r2SCAN gives TiTaNb6 [Amm2, no. 38] an electrons per atom (filled shells, Ti 3d) of 2.7, a band centre from the Fermi level (filled shells, Ti 3d) of -1.28 eV, an electrons per atom (filled shells, Ta 5d) of 4.0, a band centre from the Fermi level (filled shells, Ta 5d) of -1.66 eV, an electrons per atom (filled shells, Nb 4d) of 4.3 and a band centre from the Fermi level (filled shells, Nb 4d) of -1.65 eV.